Calculated properties

At the DFT-PBEsol level, CsPbBrCl2 perovskite (P4/mmm) shows a volume of 37 Å³/atom.
At the DFT (r2SCAN) level, Mn3Ni3SbP2 (P-6) shows a magnetic moment of 1.2 μB/atom.
At the DFT-PBE level, orthorhombic ordered W0.5Mo0.5O3 (Amm2) (at a pressure of 3 GPa) shows a static dielectric constant of 249.
At the CHGNet 0.3.0+D3(BJ) (machine-learned potential) level, monoclinic HfSi3O8 (C2) shows a volume of 17 Å³/atom.